DFT results

Q: What does PBE0 give for a C substitutional on N complexed with a P substitutional on Si in beta-silicon nitride (remark: some electrons of C_N–P_Si(-4) may be the host's own; C_N–P_Si(-4) may not be converged; some electrons of P_Si(-3) may be the host's own)?
A: The binding energy (positive if they attract) (C_N(-1) + P_Si(-3) → C_N–P_Si(-4)) is -1.22 eV.

Q: What does DFT (r2SCAN) give for Hf on Si's site next to Mg on Si's site in α-quartz SiO2 (P3221) (remark: the host may rearrange around Hf_Si–Mg_Si(0); the host may rearrange around Mg_Si(0))?
A: The binding energy (positive if they attract) (Hf_Si(0) + Mg_Si(0) → Hf_Si–Mg_Si(0)) is 1.60 eV.

Q: What does DFT (r2SCAN) give for the vacancy complexed with the Li interstitial in c-silicon (remark: the atom fills the vacancy; the host may rearrange around v_Si(-2))?
A: The binding energy (positive if they attract) (v_Si(-2) + Li_i(+1) → v_Si–Li_i(-1)) is 1.36 eV.

Task: estimate the hybrid DFT (HSE06) result for a Ti substitutional on Hf complexed with the Li interstitial in monoclinic hafnium oxide (remark: some electrons of Li_i(-1) may be the host's own).
Answer: binding energy (positive if they attract) (Fermi level at the conduction band's bottom) 0.66 eV

Q: What does DFT (r2SCAN) give for a Hf substitutional on La complexed with a missing La atom in hexagonal lanthanum oxide (remark: the host may rearrange around v_La(0))?
A: The binding energy (positive if they attract) (Hf_La(+1) + v_La(0) → Hf_La–v_La(+1)) is 0.62 eV.

Task: estimate the hybrid DFT (HSE06) result for a Na substitutional on Zn complexed with the Li interstitial in wurtzite zinc oxide (P63mc) (remark: a level of Na_Zn may be missing).
Answer: binding energy (positive if they attract) (Fermi level at the valence band's top) 0.66 eV, binding energy (positive if they attract) (Fermi level at mid-gap) 0.66 eV, binding energy (positive if they attract) (Fermi level at the conduction band's bottom) 0.66 eV and binding energy (positive if they attract) (between neutral defects) 3.19 eV

Q: What does hybrid DFT (HSE06) give for substitutional As complexed with substitutional O in diamond (carbon) (remark: As_C–O_C(0) has rearranged away from the named sites)?
A: The binding energy (positive if they attract) (Fermi level at mid-gap) is 2.32 eV and the binding energy (positive if they attract) (between neutral defects) is 4.76 eV.

Task: estimate the hybrid DFT (HSE06) result for substitutional B complexed with the H interstitial in diamond-cubic germanium.
Answer: binding energy (positive if they attract) (B_Ge(-1) + H_i(+1) → B_Ge–H_i(0)) 0.80 eV

Task: estimate the PBE0 result for Y on Ca's site next to interstitial H in CaF2 (Fm-3m) (remark: Y_Ca–H_i(+2) is lower with its parts further apart).
Answer: binding energy (positive if they attract) (Y_Ca(+1) + H_i(+1) → Y_Ca–H_i(+2)) -0.60 eV

Q: What does PBE0 give for an Al substitutional on Zr complexed with a La substitutional on Hf in ordered Hf0.5Zr0.5O2 (Pc) (chemically ordered alloy) (remark: the host may rearrange around Al_Zr–La_Hf(+1); the host may rearrange around La_Hf(+1))?
A: The binding energy (positive if they attract) (Al_Zr(0) + La_Hf(+1) → Al_Zr–La_Hf(+1)) is 1.42 eV.

Q: What does DFT (r2SCAN) give for the F interstitial complexed with the F interstitial in monoclinic zirconia (remark: F_i can rearrange into a lower defect)?
A: The binding energy (positive if they attract) (F_i(-1) + F_i(-1) → F_i–F_i(-2)) is -0.07 eV.

Q: What does hybrid DFT (HSE06) give for a Cl substitutional on S complexed with a missing S atom in zincblende zinc sulfide (F-43m) (remark: the host may rearrange around Cl_S–v_S(-1))?
A: The binding energy (positive if they attract) (Fermi level at the conduction band's bottom) is 1.15 eV.

Task: estimate the hybrid DFT (HSE06) result for a Si substitutional on Ge complexed with a missing Ge atom in tetragonal germanium dioxide (remark: Si_Ge–v_Ge(-4) may not be converged; Si_Ge–v_Ge can rearrange into a lower defect; v_Ge(-4) may not be converged; v_Ge can rearrange into a lower defect).
Answer: binding energy (positive if they attract) (Si_Ge(0) + v_Ge(-4) → Si_Ge–v_Ge(-4)) 0.22 eV

Q: What does DFT (r2SCAN) give for a C substitutional on Al complexed with a Ge substitutional on Al in α-alumina (remark: C_Al–Ge_Al(-6) has rearranged away from the named sites; some electrons of C_Al–Ge_Al(-6) may be the host's own; C_Al–Ge_Al(-6) may not be converged; the host may rearrange around C_Al(-3); some electrons of Ge_Al(-3) may be the host's own)?
A: The binding energy (positive if they attract) (C_Al(-3) + Ge_Al(-3) → C_Al–Ge_Al(-6)) is 1.67 eV.

Q: What does DFT (r2SCAN) give for an As substitutional on Si complexed with a Sb substitutional on Si in zincblende Si0.5Ge0.5 (chemically ordered alloy)?
A: The binding energy (positive if they attract) (As_Si(+1) + Sb_Si(+1) → As_Si–Sb_Si(+2)) is -0.28 eV.

Q: What does hybrid DFT (HSE06) give for a Be substitutional on Ga complexed with a Si substitutional on In in CuAu-I ordered In0.5Ga0.5As (chemically ordered alloy)?
A: The binding energy (positive if they attract) (Be_Ga(-1) + Si_In(+1) → Be_Ga–Si_In(0)) is 0.24 eV.

Q: What does hybrid DFT (HSE06) give for a P substitutional on Si complexed with the F interstitial in 4H-silicon carbide?
A: The binding energy (positive if they attract) (P_Si(+1) + F_i(+1) → P_Si–F_i(+2)) is -0.40 eV and the binding energy (positive if they attract) (P_Si(+1) + F_i(-1) → P_Si–F_i(0)) is 0.37 eV.

Q: What does DFT (r2SCAN) give for an In substitutional on Ga complexed with a Zn substitutional on Ga in monoclinic gallium oxide?
A: The binding energy (positive if they attract) (In_Ga(0) + Zn_Ga(+1) → In_Ga–Zn_Ga(+1)) is -0.03 eV, the binding energy (positive if they attract) (In_Ga(0) + Zn_Ga(0) → In_Ga–Zn_Ga(0)) is -0.01 eV and the binding energy (positive if they attract) (In_Ga(0) + Zn_Ga(-1) → In_Ga–Zn_Ga(-1)) is 0.01 eV.

Q: What does hybrid DFT (HSE06) give for a Fe substitutional on Ga complexed with a missing Ga atom in wurtzite gallium nitride?
A: The binding energy (positive if they attract) (Fermi level at the valence band's top) is 0.22 eV, the binding energy (positive if they attract) (Fermi level at mid-gap) is 0.21 eV, the binding energy (positive if they attract) (Fermi level at the conduction band's bottom) is -0.21 eV and the binding energy (positive if they attract) (between neutral defects) is 0.22 eV.

Q: What does hybrid DFT (HSE06) give for a vacancy of N next to a vacancy of Si in Si2N2O (Cmc21) (remark: v_N–v_Si(-2) can rearrange into a lower defect; v_N–v_Si can rearrange into a lower defect; v_N(0) can rearrange into a lower defect; v_N can rearrange into a lower defect; the host may rearrange around v_Si(-2); v_Si can rearrange into a lower defect)?
A: The binding energy (positive if they attract) (v_N(0) + v_Si(-2) → v_N–v_Si(-2)) is 5.03 eV.

Task: estimate the PBE0 result for a Sn substitutional on In complexed with a missing O atom in cubic indium oxide.
Answer: binding energy (positive if they attract) (Sn_In(+1) + v_O(+2) → Sn_In–v_O(+3)) -0.94 eV

Task: estimate the DFT (r2SCAN) result for a B substitutional on Mg complexed with a Sc substitutional on Mg in B1 magnesium oxide (remark: B_Mg–Sc_Mg(-2) has rearranged away from the named sites; some electrons of B_Mg(-2) may be the host's own).
Answer: binding energy (positive if they attract) (B_Mg(-2) + Sc_Mg(0) → B_Mg–Sc_Mg(-2)) 1.70 eV

Task: estimate the DFT (r2SCAN) result for a B substitutional on Ga complexed with the Li interstitial in zincblende gallium arsenide (F-43m).
Answer: binding energy (positive if they attract) (B_Ga(0) + Li_i(+1) → B_Ga–Li_i(+1)) -0.09 eV

Task: estimate the DFT (r2SCAN) result for a C substitutional on S complexed with a missing S atom in 2H-tungsten disulfide (P63/mmc).
Answer: binding energy (positive if they attract) (C_S(0) + v_S(0) → C_S–v_S(0)) 1.12 eV and binding energy (positive if they attract) (C_S(-1) + v_S(0) → C_S–v_S(-1)) 0.63 eV